First-principles data

[hybrid DFT (HSE06)] Ca2BiF [Cmcm]: atomic volume = 25.4 Å^3/atom
[r2SCAN+rVV10] ordered HgSe0.75S0.25 [No. 31]: atomic volume = 28.1 Å^3/atom